First-principles data

crystal & space group & case & functional & remark & result \\
\hline
monoclinic ordered AlSb₀.₃₇₅P₀.₆₂₅ & C2, monoclinic & - & r2SCAN+rVV10 & doubtful: it includes the strain energy of another functional's geometry & heat of formation -0.39 eV atom⁻¹ \\
tetragonal K₄AgCl₅ & I4, tetragonal & - & r2SCAN meta-GGA & doubtful & m_h* (harmonic average over directions) 2.002 mₑ \\
CoPt5 & Cmmm & - & DFT-LDA & - & density of states N(E) averaged over approximately E_F ± 0.2 eV 1.437 states/eV per atom; spin polarization around the Fermi energy -32.18 %; largest local magnetic moment (spin contribution) 1.996 μB \\
tavorite LiPVO₄F & - & substitutional Ge on the P site (Ge_{P}), 1/4 substitution & r2SCAN meta-GGA & - & M_tot per cell 7 μB; largest local magnetic moment (spin contribution) 1.548 μB \\
monoclinic In₃Al₄P₆As & Cm, monoclinic & neutral vacancy on the In sublattice (V_{In}) (site 2 of 3), 42-atom simulation cell & r2SCAN+D4 & doubtful: the moment doesn't fit the electron count, so bands are partly filled on this k-mesh & M_tot per cell 2 μB; largest local magnetic moment (spin contribution) 0.450 μB \\
trigonal Hf₃S₄Se₂ & P31m, trigonal & ultrathin sheet, 2L & HSE06+D3 & - & cleavage energy E_cl 0.25 J/m^2 \\
monoclinic ordered Sn₀.₂Ge₀.₈ & C2/m, monoclinic & - & r2SCAN meta-GGA & - & lattice parameter a 7.148 Å; b-axis lattice constant 4.127 Å; c lattice constant 17.30 Å \\
tetragonal La₂AgBi & P4/mmm, tetragonal & neutral La self-interstitial (Laᵢ), 32-atom simulation cell & r2SCAN meta-GGA & - & density of states N(E) averaged over approximately E_F ± 0.4 eV 0.864 states/eV per atom \\
HgZn3Te4 & Cm & - & Stillinger-Weber (force field) & - & G_H 19.05 GPa; VRH Young's modulus 50.83 GPa; Poisson's ratio from the Hill-averaged bulk and shear moduli 0.334; isotropic aggregate V_P 3.466 km s⁻¹; S-wave velocity of the polycrystalline material 1.731 km s⁻¹; θ_D^el 186.9 K \\
trigonal La₂YO₃ & P3̄m1, trigonal & - & DFT (PBEsol) & without LO-TO splitting & highest Γ-point phonon frequency 375 1/cm \\
(1 0 0) monoclinic MnNi₄Ge surface & C2/m, monoclinic & film 7.5 angstroms in thickness & r2SCAN meta-GGA & - & mean nearest-neighbour distance 2.441 Å; film thickness measured between the outermost atomic centers 6.209 Å; shortest interatomic contact 2.421 Å \\
NbFe4Pd & F-43m & neutral Fe-on-Pd antisite, 24-atom cell & HISS & - & density of states N(E) averaged over approximately E_F ± 0.4 eV 0.513 states/eV per atom; spin polarization around the Fermi energy -26.84 %; M_tot per cell 42.33 μB; largest local magnetic moment (spin contribution) 3.505 μB \\
(1 0 0) tetragonal Y₂Sb surface & P4/nmm, tetragonal & film 11.0 angstroms in thickness & HISS+SOC & - & vacuum work function 3.33 eV \\
orthorhombic CaLaCuSe₂Te & Cmcm, orthorhombic & substitutional As on the Te site (As_{Te}), 1/6 substitution & MS-B86bl & doubtful: the moment doesn't fit the electron count, so bands are partly filled on this k-mesh & M_tot per cell 0.644 μB; largest local magnetic moment (spin contribution) 0.106 μB \\
orthorhombic ZrTiCuAu₃ & Imm2, orthorhombic & - & PET-OMat-S (machine-learned potential) & - & S-wave velocity of the polycrystalline material 1.765 km s⁻¹; θ_D^el 229.1 K \\
monoclinic La₂Mo₂C₃ & C2/m, monoclinic & - & DFT (PBEsol) & - & lowest Γ-point phonon frequency excluding acoustic modes (imaginary reported as negative) 106.7 1/cm \\